Calculated properties

Mg2Zn3SSe4 (space group R3m); PBE0; bulk modulus: 58 GPa
Ag2HgHfSTe3 (space group Cm); PET-OMAD-S (machine-learned potential); bulk modulus: 42 GPa
Li2CdGeSe2S2 (space group P1); MACE-MPA-0 (machine-learned potential); bulk modulus: 31 GPa
tetragonal AlMg2NaSe4 (space group No. 121); DFT-PBEsol; bulk modulus: 39 GPa
orthorhombic Ca6Ni3PdRh2 (space group No. 71); DFT-PBEsol; bulk modulus: 65 GPa
tetragonal dipotassium tetrachloroplatinate (K2PtCl4) (space group No. 123); DFT (r2SCAN); bulk modulus: 16 GPa
hexagonal GaRh6Sn4Zn (space group No. 191); hybrid DFT (HSE06); bulk modulus: 147 GPa
YTl2InCl6 (space group R3); DFT-PBEsol; bulk modulus: 17 GPa
TlInPd2F6 (space group Fm-3m); DFT (LDA); bulk modulus: 104 GPa
cubic AlMoTaTi (space group No. 216); DFT-PBEsol; bulk modulus: 183 GPa
Rb2YScS4 (space group P2/m); MACE-MPA-0 (machine-learned potential); bulk modulus: 42 GPa
tetragonal AlNaS4Zn2 (space group No. 121); vdW-DF3-opt2; bulk modulus: 61 GPa
orthorhombic CdPb3S3Te (space group No. 47); DFT-PBEsol; bulk modulus: 56 GPa
rhombohedral S2Sb2Se (space group No. 166); rev-vdW-DF2; bulk modulus: 40 GPa
tetragonal CHf3N2V (space group No. 107); DFT-PBEsol; bulk modulus: 229 GPa
rhombohedral AlCdPSe (space group No. 160); DFT-PBEsol; bulk modulus: 68 GPa
tetragonal ordered GaP0.2As0.8 (space group No. 82); DFT (LDA); bulk modulus: 77 GPa
tetragonal HgLaOSb (space group No. 129); MACE-MPA-0 (machine-learned potential); bulk modulus: 62 GPa
triclinic BrClI4 (space group No. 1); PBEsol+D3(BJ); bulk modulus: 15 GPa
Ba2Sr2O3 (space group Cmm2); DFT-PBEsol; bulk modulus: 39 GPa
orthorhombic AgAl2Cu (space group No. 47); DFT-PBEsol; bulk modulus: 110 GPa
monoclinic AgAuIn2Zr8 (space group No. 12); hybrid DFT (HSE06); bulk modulus: 98 GPa
cubic AgCaCoH6 (space group No. 216); DFT (LDA); bulk modulus: 77 GPa
SnZnS2 (space group R-3m); DFT-PBEsol; bulk modulus: 76 GPa
trigonal Mo2Zn (space group No. 164); DFT-PBEsol; bulk modulus: 219 GPa
cubic AlCu5 (space group No. 216); MACE-MPA-0 (machine-learned potential); bulk modulus: 115 GPa
orthorhombic BiCaIO2 (space group No. 63); MACE-MPA-0 (machine-learned potential); bulk modulus: 44 GPa
In4PBiSb2 (space group Amm2); PET-MAD-S 1.6 (machine-learned potential); bulk modulus: 44 GPa
cubic Be4OTe3 (space group No. 215); PET-OMat-S (machine-learned potential); bulk modulus: 71 GPa
AgNbSe3 (space group Cmcm); PET-OMat-S (machine-learned potential); bulk modulus: 64 GPa
trigonal N6Ti4VZr (space group No. 156); DFT-PBEsol; bulk modulus: 298 GPa
tetragonal PdTa4 (space group No. 139); PET-MAD-S 1.6 (machine-learned potential); bulk modulus: 172 GPa